First-principles data

Formula  Space group  Case  Method  Result
NaLiAs2Se4  Cm  1 + 1 superlattice  GGA-PBEsol  harmonic mean of the directional hole effective masses 0.437 m₀
WN  No. 194  -  LDA (VWN)  N(E) within ~0.4 eV of EF 0.335 states/eV per atom